Computed values

a free-standing HfO₂ slab (parent phase: polar orthorhombic Pca21, orientation: (001), cation layers: 6) (polar c axis, 2 O replaced by NH per 26 Å² cell on each surface, faces labeled by the as-cut polarization) was studied in r2SCAN+rVV10 (remark: not checked against measurements; the film left that phase as it relaxed, and what it became depends on the search; sensitive to the arrangement of H), where its vacuum level of the positively polarized surface relative to the negatively polarized surface equals 0.00 eV.

Within PBEsol on r2SCAN+rVV10 geometries, a free-standing Hf₀.₅Zr₀.₅O₂ slab (parent phase: polar orthorhombic Pca21, orientation: (100), cation layers: 6) (polar axis along c, alternating Hf and Zr planes, 1 H₂O adsorbed per 26 Å² surface cell on each side) (remark: not checked against measurements; sensitive to the arrangement of H) is found to have a vacuum level of the positively polarized surface relative to the negatively polarized surface of -0.18 eV.

Within PBEsol on r2SCAN+rVV10 geometries, a free-standing (001) film of 6 cation layers cut from polar orthorhombic (Pca21) ZrO2 (polar axis c, in-plane lattice relaxed, with areas as cut, with 1 × (OH⁻ added on the positive face and H⁺ added on the negative face) per 27 Å² cell) (remark: not checked against measurements; sensitive to the arrangement of H) is found to have a vacuum level of the positively polarized surface relative to the negatively polarized surface of 0.03 eV.